Calculations on Ir on Si's site in TiSi2 [Fddd] (with a the shortest axis and c the longest) with PBEsol + defect scattering theory (remark: not checked against measurements) yield a residual resistivity in the dilute limit (averaged over directions) of 37.0 μΩ cm per at.%.
Calculations on breakdown of Ir(CH$_2$CHCH)(CO)$_3$ already adsorbed on iridium (211) into Ir(CO)$_3$* and CH$_2$CHCH* with r2SCAN+rVV10//rev-vdW-DF2 (remark: the same calculation in rev-vdW-DF2 missed its lab check; the barrier may be far too high, as the path may not begin at the reactant's lowest pose; only an estimate, as no saddle converged) yield an activation barrier from the adsorbed reactant of 0.65 eV.